| Formula | Space group | Functional | Remark | Result |
|---|---|---|---|---|
| ordered CaAu5Al0.5Ga0.5 | P-4m2, #115 | DFT-r2SCAN | doubtful: it includes the strain energy of another functional's geometry | E_form -0.48 eV atom⁻¹ |
| ordered Ni2CuIn0.5Ga0.5 | I4/mmm, #139 | PET-OMat-S (machine-learned potential) | - | V/N 12.5 A^3/atom |